Simulation summary

cubic BAs, S_As defect, charge-neutral paramagnetic centers with 1 unpaired electron, N_def = 1×10^20 cm^-3 | HSE06 (partly with r2SCAN force constants) + T-matrix and Boltzmann transport (remark: the same calculation in r2SCAN missed its lab check; leaves out scattering by the defect's spin or reorientation; from a small supercell, whose images affect the defect strongly; the force constants are rough) | lattice thermal conductivity at 300 K (with only the defect's mass change): 286 W/(m K) | lattice thermal conductivity at 300 K (with only the defect's force-constant change): 178 W/(m K)
Cu2O (Pn-3m, #224), Cl_O–Cl_O pair, charge 0, atom: O with 4 Cu at 1.81 to 2.03 Å, 2.0 Å from the defect | PBEsol ΔSCF on r2SCAN geometries (remark: such values missed their lab check; less sure, as charge may have moved towards the hole) | core-level O 1s binding-energy shift (relative to the perfect crystal): -0.57 eV